- AgYCaS3(100) surface (P21/m), 7.3 Å thick: r²SCAN+SOC (remark: doubtful: it includes the strain energy of another functional's geometry) surface energy per unit area 0.93 J/m^2
- Hg2AgCu3Si2Se4Te4 (C2): HSE06 median of the energy distribution of optical transitions 4.163 eV
- Y6As5S (C2/m), Sc incorporated on the Y sublattice (site 2 of 2), 1 in every 18 substituted: WC near-Fermi-level density of states (DOS, window half-width ≈ 0.4 eV) 0.184 states/eV per atom
- La3Y3P2S4 (Cm): PET-MAD-S 1.6 (machine-learned potential) enthalpy of formation -2.22 eV atom⁻¹
- GaCuPt4 (C2/m): PET-MAD-S 1.6 (machine-learned potential) cell volume per atom 14.4 Å³/atom
- AuZr4N3 (P63/mmc), neutral Au vacancy, calculated in a cell of 48 atoms: r²SCAN average nearest-neighbor outward relaxation at the defect site -0.011 angstrom, largest displacement magnitude among host-lattice atoms 0.055 angstrom
- SnZnAg2S3Te (P1), P incorporated on the Te sublattice, 1 in every 4 substituted: r²SCAN M_tot per cell 0.996 Bohr magnetons, maximum site-projected spin moment 0.258 Bohr magnetons
- SnAsSe3 (P63mc), sheet, 1 layer: HSE06+D3(BJ) near-Fermi-level density of states (DOS, window half-width ≈ 0.2 eV) 0.365 states/eV per atom
- Ga2Ru2Sc (P4/mbm), Cd incorporated on the Ga sublattice, 1 in every 12 substituted: r²SCAN near-Fermi-level density of states (DOS, window half-width ≈ 0.4 eV) 0.387 states/eV per atom
- Pd3Pt2NiGe3 (Pm), Si substituting for Pt (4-fold site), 1 in 8: TM near-Fermi-level density of states (DOS, window half-width ≈ 0.4 eV) 0.283 states/eV per atom
- Al5NiPtBa (Imm2): r²SCAN cell volume per atom 19.2 Å³/atom
- Ti2WCo (P4/mmm), neutral Ti vacancy, 32-atom cell: r²SCAN+rVV10 near-Fermi-level density of states (DOS, window half-width ≈ 0.4 eV) 0.777 states/eV per atom, degree of spin polarisation around E_F 10.94 %, maximum site-projected spin moment 1.230 Bohr magnetons